First-principles data

Within r²SCAN+rVV10, H-capped Ge(111) (H:Ge = 1:1 in the top layer) carrying 0.8 adsorbed O per nm² (1.25 nm² cell) (remark: this method missed its lab check on level shifts) is found to have a vacuum potential energy step change from the unmodified surface, relative to the deep-slab potential of 0.07 eV.
V_C near the nitrided SiO2/4H-SiC interface on the polar faces (3.2 Å into the 4H-SiC from interface 2, the C face, (000-1), of 4H-SiC against nitrided SiO2, at a site bonded to 4 Si) was studied in DFT-HSE06 (remark: one site in one model; shallow levels aren't counted; includes a wider rearrangement of the stack; the carrier is trapped on other atoms nearby; involves a charge that breaks a bond of the interface's own), where its stable charge state at the VBM of 4H-SiC equals 2 e and its stable charge state for EF at the 4H-SiC conduction band minimum equals -2 e.
the product adduct in the gas-phase ligand-exchange reaction of SnHCl3 with AlH3 to give SnH2Cl2 and AlH2Cl (singlet) was studied in ωB97X-D3(BJ), where its S − ΣS(free reactants) at 298 K, 1 bar equals -134.8 J/(mol K), its bond length d_Cl–Al of the additional bond between the two reacting species equals 2.38 Å, its Cl–Al Mayer BO (additional inter-reactant bond) equals 0.51 and its Σq_Hirshfeld (atoms of reactant 1) equals 0.02 e.
a near-interface Ge dangling-bond defect backed by one Ge and two Si at SiO2 on relaxed Si0.5Ge0.5(001) (1.4 Å into the Si0.5Ge0.5 from interface 1, total charge 0, reaction: Ge• + H2O → Ge-OH + H) was studied in r²SCAN+rVV10 (remark: one path at one site in one model; the released atom ends up bonded, not free; more than one step, with one saddle converged; not checked against measurements), where its ΔETS vs. DB⁰ + H2O(g) equals 1.33 eV.
GaN in the flat-layer P6_3/mmc-type hexagonal structure (planarity imposed), with Li on 4.17% and Ta on 4.17% of cation sites (stress-free, one quasi-random Ga44Li2Ta2N48 cell) was studied in DFT-r2SCAN (remark: not checked against measurements), where its a-axis length equals 3.313 Å and its c-axis lattice parameter equals 4.738 Å.
Within DFT-r2SCAN, a freestanding 2.84 nm (10-10) film of Al3Ni2 in P-3m1, trigonal (25 atomic layers, both faces Al-terminated) (remark: not checked against measurements) is found to have an E − E_bulk per atom (0 K, μ of excess atoms set to that of metallic Al) of 0.094 eV atom⁻¹ and a 0 K surface excess energy per nominal area with a metallic Al reservoir for off-stoichiometric atoms of 1.59 J m⁻².
Within r²SCAN on HSE06 geometries, the Li(i)-Ti(Hf) associate in baddeleyite-type HfO2 (charge -1, spin 1, about C1 symmetry, nucleus: Ti with 7 O at 2.09 to 2.38 Å and 1 Li at 2.31 Å, part of the defect and with the most spin) (remark: transition-metal guests' couplings missed their lab check; the orbital term is left out, and may be large; in a test radical the isotropic part was over 25% off the all-electron value) is found to have an A_dip(⁴⁷Ti) (A∥ = A_iso + 2A_dip) of -3.04 MHz.
Within rev-vdW-DF2, SiCl4 adsorbed on Si-terminated CoSi2(111) precovered with 2.7 Me-amd per nm² (1.49 nm² cell, Me-amd: N,N'-dimethylacetamidinate) (remark: this method missed its lab check on clean surfaces; the layer has a lower arrangement that the search missed) is found to have an E_ads (negative if bound) of -0.77 eV.
Re single atom + V_S(top) + V_S(bottom), same column, in free-standing 1H-NbS2 monolayer (where it lands) was studied in rev-vdW-DF2, where its q_Bader(Re) equals -0.19 e, its site-projected moment of Re (Hirshfeld scheme) equals 0.00 μ_B, its spin moment of the whole cell (N↑ − N↓) equals 0.0 μ_B, its minimum Re–Nb separation equals 2.45 Å and its minimum Re–S separation equals 2.46 Å.
the aqueous reaction of H3PO4 with Sn(OH)3-NHSn(OH)3 (a model cluster for the oxidised surface of tin nitride) that breaks the Sn–N bond (3 further explicit waters, etchant at 1 mol/L, a path on which the metal first binds the new group) was studied in ωB97M-V/C-PCM//B3LYP-D4 (remark: this method missed its lab check; the change with temperature is unreliable; rough, as its top isn't a saddle; the metal has fewer neighbors than in many solids, so may react far more easily than its film; the metal may hold too few waters; ωB97M-V's barriers on metals are below measured ones; forms with a further bridge, which can be much lower, were left out), where its log₁₀(k_TST/s⁻¹) per bond (80 °C, [etchant] = 1 M) equals 2.6 and its log₁₀(k_TST/s⁻¹) per bond (160 °C, [etchant] = 1 M) equals 4.5.
Within rev-vdW-DF2//r²SCAN+rVV10, the ligand transfer Cl* + Hacac → acac* + HCl, which hands acac to the added Co atom (originally bonded to 4 Cl) on CoCl2(10-14) plus one CoCl2 unit (1.49 nm² cell) (remark: r2SCAN+rVV10 missed its lab check on barriers; a higher saddle may lie on the way) is found to have a forward activation barrier starting from the adsorbed reactant of 0.83 eV, a transition-state energy relative to the separated reactants of -0.47 eV, an ETS − E_products(ads) of 0.35 eV and an overall barrier height with desorption, max(Ej − Ei) for state j after state i of 0.83 eV.
Within r²SCAN+rVV10, the reaction HCl(g) → Cl(surface) + 1/2 H2(g) on initially bare GaN(10-10), after adsorbing 2.0 Cl per nm² (0.99 nm² cell) (remark: not checked against measurements) is found to have a mean energy change of the reaction on going from zero to this coverage of -0.79 eV.
Within B3LYP-D4/C-PCM, the aqueous cleavage of the Si-O bond of SiF3-OSi(OH)3 (a cluster model of SiO2) by acid hydrolysis with H3O⁺ (2 further explicit waters, etchant at 1 mol/L, associative path) (remark: this method missed its lab check; probably too high, as the hydronium must stay beside the bond) is found to have a free-energy increase ΔG at 25 °C between the two states identified by ωB97M-V as setting the barrier of 78.0 kJ/mol.
Within detailed balance with unit sticking on optB88-vdW//rev-vdW-DF2, C2H4 adsorbed on HfN(100) exposing both Hf and N atoms (remark: the same calculation in rev-vdW-DF2 missed its lab check on binding energies) is found to have a log10 of the rate constant for desorption in s⁻¹ at 200 °C of 4.2, a log10 of the rate constant for desorption in s⁻¹ at 300 °C of 6.3 and a log10 of the rate constant for desorption in s⁻¹ at 400 °C of 7.7.
Within r²SCAN with semicore states, an O atom (bonded to 2 Ga and 1 Zn at 1.83 to 1.98 Å) in Ga-Zn-O in the amorphous phase (Ga:Zn at. ratio 1:1) (defect-free, quenched sample 4) (remark: such values missed their lab check; a learned potential made the glass) is found to have a NQCC C_Q for ¹⁷O of 4.35 MHz.
Within DFT-HSE06, Ge on Cd's site in zinc-blende CdTe in F-43m (net spin 1 μB at charge +1 and 0 μB at charge 0) is found to have a generalized coordinate change ΔQ, charge states +1/0 of 3.76 amu^½ Å and a largest shift in atomic position between the relaxed +1 and 0 charge states of 0.13 Å.
An O atom (neighbours Ga at 1.92 Å (which has 4 O), Ga at 2.00 Å (5 O), In at 2.32 Å (6 O), In at 2.34 Å (6 O); 2.5 Å from the defect) at an O vacancy (charge +2; the missing O was bonded to 3 In and 1 Ga; nearest metals In at 2.0 Å, In at 2.0 Å, Ga at 2.2 Å, In at 2.6 Å and Ga at 3.7 Å) in In-Ga-O in the amorphous phase (In:Ga at. ratio 3:1) was studied in DFT-r2SCAN (remark: not checked against measurements; a learned potential made the glass; without the cell's charged background, about 0.2 eV higher per unit of positive charge; with the core hole its sign may differ), where its initial-state O 1s core-level shift (CLS) from the mean O binding energy in the defect-free film equals 0.60 eV and its O 1s binding energy shift without final-state effects, relative to the same atom in the absence of the defect equals 0.39 eV.
Within DFT-r2SCAN, an O atom (bonded to 1 In and 2 Ga; 3.45 Å from the defect) at interstitial H (charge -1; as H on metal; nearest metals Ga at 1.7 Å, In at 1.9 Å, Ga at 3.0 Å, Ga at 3.3 Å and In at 3.3 Å) in amorphous In-Ga oxide (In:Ga = 1:2) (remark: such values missed their lab check; a learned potential made the glass; usually not the lowest form at this charge) is found to have a NQCC C_Q for ¹⁷O of 4.01 MHz and a quadrupolar asymmetry of 0.42.
Hg(Mg) in MgO in Fm-3m, cubic (charge +1, spin 1/2, about D4h symmetry, nucleus: Mg with 6 O at 2.06 to 2.14 Å, 3.03 Å from the atom with the most spin, mean of 4 alike) was studied in DD-PBE0 on HSE06 geometries, where its CQ(²⁵Mg) equals 1.92 MHz and its N↑ − N↓ in the atom's Voronoi cell equals -0.004 electrons.
Within DFT-HSE06, the Vac(O)-La(Al) associate in alpha-Al2O3 in R-3c, rhombohedral (charge -1, spin 1/2, about C1 symmetry, nucleus: O with 4 Al at 1.85 to 2.08 Å, 2.95 Å from the atom with the most spin) is found to have a p-projected spin magnetization within the atom's PAW sphere of 0.016 electrons.
gallium vacancy near the heterointerface of pseudomorphic Al0.5Ga0.5N grown on GaN(0001) (4.1 Å into the Al0.5Ga0.5N from interface 1, the Ga face, (0001), of GaN against Al0.5Ga0.5N, at a site bonded to 4 N, Fermi level at the VBM of GaN, against α-Ga) was studied in HISS (remark: one site in one model; a hybrid's energy for a metal is a doubtful reference; not checked against measurements), where its formation energy of the defect with charge q = 0 equals 8.08 eV, its formation energy of the defect with charge q = -1 equals 9.75 eV, its formation energy of the defect with charge q = -2 equals 11.98 eV and its formation energy of the defect with charge q = -3 equals 14.61 eV.
An O atom (neighbours Ga at 1.85 Å (which has 4 O), Zn at 1.91 Å (4 O), In at 2.16 Å (5 O); 1.68 Å from the defect) at an O vacancy (charge +2; the missing O was bonded to 1 In, 1 Ga and 2 Zn; nearest metals Zn at 1.9 Å, Ga at 2.0 Å, Zn at 2.4 Å, In at 2.5 Å and Ga at 3.2 Å) in amorphous-phase InGaZnO4 (1 eV broadening, energy scale calibrated to ZnO's measured peak) was studied in LAK with a full core hole on r²SCAN geometries (remark: such values missed their lab check; a learned potential made the glass), where its oxygen K-edge XAS onset (0.25 Mb cross-section threshold) equals 531.84 eV, its center of mass of the O K-edge XAS spectrum between 528 and 548 eV equals 538.66 eV, its energy position of peak 1 of 3 in the O K-edge X-ray absorption near-edge structure equals 533.6 eV, its absorption peak position E_peak at the O K edge (peak 2 of 3) equals 536.7 eV and its O K-edge XAS peak energy E_peak (3rd of 3) equals 547.1 eV.
the gas-phase ligand exchange Sn(CH3)4 + SiH2Cl2 → Sn(CH3)3Cl + SiH2ClCH3 was studied in ωB97M-V//ωB97X-D3(BJ) (remark: not checked against measurements), where its ΔH_rxn at 298 K equals -42.7 kJ/mol, its reaction Gibbs energy ΔrG at 100 °C and 1 bar equals -48.0 kJ/mol, its reaction Gibbs energy ΔrG at 200 °C and 1 bar equals -49.5 kJ/mol, its reaction Gibbs energy ΔrG at 300 °C and 1 bar equals -50.9 kJ/mol and its reaction Gibbs energy ΔrG at 400 °C and 1 bar equals -52.3 kJ/mol.
Within r²SCAN+rVV10, a free-standing (111) film of 6 cation layers cut from polar orthorhombic (Pca21) Hf0.5Zr0.5O2 (polar axis c, Hf and Zr in alternate planes, 1×2 cell, with 2 × (OH⁻ added on the positive face and H⁺ added on the negative face), doped with 1 Si for Hf per 91 Å² cell, dopants in the outermost cation layer at the polarization's negative face) (remark: not checked against measurements) is found to have an effective coordination number averaged over Si sites of 4.0, a mean distance from Si to its bonded neighbours of 1.650 Å, a mean Bader charge qB of silicon of 3.19 e and an average change in bond vectors far from the dopants of 0.00 Å.